Computed values

| compound | case | method | remark | E_slab+ads − E_slab − E_ads,free [eV] |
|---|---|---|---|---|
| SiF2 on a suspended single layer of MoS2 | undissociated, 0.72 molecules/nm² | r²SCAN+rVV10 | not checked against measurements | -0.36 |